Compound & Symmetry & Functional & Im(ñ) of the film at 248 nm & Thin-film refractive index (n) at λ = 248 nm \\
\hline
MgIn2Te2Se2 & C2 & r²SCAN+rVV10 with the gap of HSE06, with independent particles & 1.62 & 2.95 \\
Li3In2GaTe6 & I-42d & r²SCAN with the gap of HSE06, with independent particles & 1.49 & 2.68 \\
Mg4Ag3Li5Ge4Te16 & P-4 & r²SCAN with the gap of HSE06, with independent particles & 1.63 & 2.76 \\
PtNiO3 & R3c & r²SCAN+U with the gap of HSE06, with independent particles & 1.55 & 2.56 \\
wulfenite (lead molybdate) & I4_1/a & r²SCAN+U with the gap of HSE06, with independent particles & 0.64 & 2.88 \\
Al3Ir5 & P4/mmm & r²SCAN, with independent particles & 2.06 & 2.06 \\
Ba4Pb3Ti4Nb4O24 & P-42m & r²SCAN, with independent particles & 1.40 & 2.82 \\
As2Te & P-3m1 & r²SCAN+D4, with independent particles & 2.26 & 1.13 \\
Nb2MgN3 & P6_3/mmc & r²SCAN, with independent particles & 1.44 & 2.89 \\
MgCa2SrTe4 & R-3m & r²SCAN with the gap of HSE06, with independent particles & 1.94 & 2.77 \\
Li2ZnSnTe4 & I-4 & r²SCAN+rVV10 with the gap of HSE06, with independent particles & 1.86 & 2.79 \\
CuBiO2 & P2_1/m & r²SCAN with the gap of HSE06, with independent particles & 1.14 & 2.59 \\